Calculated properties

Compound  Space group  System  Theory  Result
AlGaO4Zn  No. 160  -  DFT-PBE  softest optical mode frequency at q = 0 (negative if unstable) 101.3 cm-1
hafnium mononitride  No. 194  +3.6% uniaxial strain along [0001], other dimensions held  MACE-MPA-0 (machine-learned potential)  softest optical mode frequency at q = 0 (negative if unstable) 103.7 cm-1
Cs2IBr  R-3m  -  DFT-r2SCAN  softest optical mode frequency at q = 0 (negative if unstable) 45.87 cm-1; average electronic part of the relative permittivity 2.550
CeAl4  I4/mmm  -  DFT-PBEsol  softest optical mode frequency at q = 0 (negative if unstable) 113.5 cm-1
zirconium nickel tin half-Heusler  -  +2% biaxial strain in the (001) plane  DFT-PBEsol  softest optical mode frequency at q = 0 (negative if unstable) 181.3 cm-1
ScIn2AlO6  Cm  -  MACE-MPA-0 (machine-learned potential)  softest optical mode frequency at q = 0 (negative if unstable) 65.46 cm-1
defect chalcopyrite Al2HgSe4  -  +3% biaxial strain in the (110) plane, other dimensions held  DFT-PBEsol  softest optical mode frequency at q = 0 (negative if unstable) 47.09 cm-1
AsIn2N  No. 115  -  MACE-MPA-0 (machine-learned potential)  softest optical mode frequency at q = 0 (negative if unstable) 68.35 cm-1
ilmenite LN  -  +2.4% biaxial strain in the (0001) plane, other dimensions held  DFT-PBEsol  softest optical mode frequency at q = 0 (negative if unstable) 122.2 cm-1
ScBi2GaO6  R-3  -  DFT-PBEsol  softest optical mode frequency at q = 0 (negative if unstable) 99.55 cm-1; average electronic part of the relative permittivity 6.372; zero-frequency electronic refractive index (directional average) 2.524; ne − no -0.206
GaBP2  R3m  -  PET-MAD-S 1.6 (machine-learned potential)  softest optical mode frequency at q = 0 (negative if unstable) 77.39 cm-1
BSc3Sn  No. 221  on the lattice of Sc3BPb  DFT-PBE  softest optical mode frequency at q = 0 (negative if unstable) 118.3 cm-1